Calculated properties

r²SCAN+rVV10 run on Hf1 Ir1 Si1 Te6 in P312 finished: mean atomic volume = 28.3 Å^3/atom
r²SCAN+U run on Mn1 O5 Sc1 Th1 in P-1 finished: mean atomic volume = 12.4 Å^3/atom
r²SCAN+rVV10 run on As3 Sc1 Se6 in R3 finished: mean atomic volume = 29.3 Å^3/atom
r²SCAN run on MgCu2Ag in R-3 finished: mean atomic volume = 15.0 Å^3/atom